DFT results

Crystal  Space group  Theory  Result  expt.
ε-dititanium nitride  No. 136  r2SCAN meta-GGA  theoretical density 4.95 g cm⁻³; decomposition energy (negative if stable) -49 meV/atom; energy of cohesion 6.18 eV per atom; DOS at the Fermi level 0.45 per eV per atom  density 4.913 g/cm³ (X-ray density)
Bi$_{3}$Cd$_{5}$O$_{12}$  No. 189  r2SCAN meta-GGA  theoretical density 8.54 g cm⁻³; decomposition energy (negative if stable) 49 meV/atom; energy of cohesion 3.41 eV per atom; DOS at the Fermi level 0.10 per eV per atom  -
Y$_{3}$Te$_{2}$  No. 12  r2SCAN+rVV10  theoretical density 5.59 g cm⁻³; decomposition energy (negative if stable) 140 meV/atom; energy of cohesion 4.75 eV per atom; DOS at the Fermi level 0.59 per eV per atom  -
MnIr$_{5}$  No. 65  r2SCAN meta-GGA  theoretical density 20.05 g cm⁻³; decomposition energy (negative if stable) 22 meV/atom; energy of cohesion 6.63 eV per atom; DOS at the Fermi level 0.74 per eV per atom  -
xenotime-type lutetium arsenate  -  r2SCAN meta-GGA  theoretical density 6.91 g cm⁻³; decomposition energy (negative if stable) -207 meV/atom; energy of cohesion 5.67 eV per atom  -
NbRhTe$_{5}$  No. 63  r2SCAN+rVV10  theoretical density 7.29 g cm⁻³; decomposition energy (negative if stable) 41 meV/atom; energy of cohesion 4.01 eV per atom; DOS at the Fermi level 0.39 per eV per atom  -
Hf$_{4}$N$_{3}$  No. 160  DFT (PBEsol)  theoretical density 13.80 g cm⁻³; decomposition energy (negative if stable) 43 meV/atom; DOS at the Fermi level 0.57 per eV per atom  -
Ruddlesden-Popper Ba$_{2}$ZrO$_{4}$  No. 139  DFT (PBEsol)  theoretical density 6.16 g cm⁻³; decomposition energy (negative if stable) -10 meV/atom  -
BaLaCuS$_{3}$  No. 62  r2SCAN meta-GGA  theoretical density 5.07 g cm⁻³; decomposition energy (negative if stable) -49 meV/atom; energy of cohesion 5.12 eV per atom  -
Sr2CrNbO6  Fm-3m  r2SCAN meta-GGA  theoretical density 5.65 g cm⁻³; decomposition energy (negative if stable) -66 meV/atom; energy of cohesion 6.14 eV per atom  -
ZnMn$_{3}$O$_{7}$·3H$_{2}$O  No. 148  r2SCAN+U+rVV10  theoretical density 3.94 g cm⁻³; decomposition energy (negative if stable) -2 meV/atom  density 4 g/cm³ (chalcophanite)
nitrous oxide  No. 62  rev-vdW-DF2  theoretical density 1.52 g cm⁻³; decomposition energy (negative if stable) 190 meV/atom  N2O (solid, Pa-3): density 1.605 g/cm³ (78 K)